Calculated properties

compound  space group  system  functional  remark  defect formation energy [eV]
Ru3Sb  Pm-3m  neutral Ru on the Sb site, supercell size: 32 atoms, chemical potential limit: Sb-rich  r2SCAN  -  -2.19
ZrNbO4  P-4m2  neutral O vacancy (next to 2 Nb), 24-atom cell, μ_i = μ_i(pure element)  MACE-MPA-0 (machine-learned potential)  -  4.78
ordered Cd0.5Hg0.5S0.5Se0.5  P3m1  neutral Se on the Hg site, 36-atom cell, μ_i = μ_i(pure element)  r2SCAN  -  1.93
ordered Ba0.5Sr0.5Rh2Ge2  C2/m  neutral interstitial Rh, 30-atom cell, μ_i = μ_i(pure element)  r2SCAN  -  1.01
Ta6SnPb  Pm-3  neutral Ta on the Sn site, 32-atom cell, μ_i = μ_i(pure element)  PBEsol  -  -0.31
AlSb2BiTe5  P3m1  neutral Te vacancy (site 3 of 5), 36-atom cell, μ_i = μ_i(pure element)  SevenNet-l3i5 (machine-learned potential)  doubtful: it includes the strain energy of another functional's geometry  1.08
ordered WSe1.25S0.75  Cm  neutral S on the W site (site 4 of 4), 24-atom cell, μ_i = μ_i(pure element)  rev-vdW-DF2  doubtful: it includes the strain energy of another functional's geometry  4.98
Si2CGe  P3m1  neutral C vacancy (site 1 of 2), 32-atom cell, μ_i = μ_i(pure element)  LDA  doubtful: it includes the strain energy of another functional's geometry  1.08
Pd2Si  Pnma  neutral Pd on the Si site, supercell size: 24 atoms, chemical potential limit: Pd-rich  LAK  doubtful: it includes the strain energy of another functional's geometry  0.78
In2Ge2O7  Fd-3m  neutral In-on-Ge antisite, 44-atom cell, from the pure elements  SevenNet-l3i5 (machine-learned potential)  -  2.02
ZrTi2GeO8  Pm  neutral Ge on the Ti site (site 2 of 2), 24-atom cell, μ_i = μ_i(pure element)  r²SCAN+rVV10  doubtful: it includes the strain energy of another functional's geometry  4.75
VWSi2C4  P3m1  neutral C vacancy (next to 3 Si and 1 V), 32-atom cell, μ_i = μ_i(pure element)  PBE  -  1.84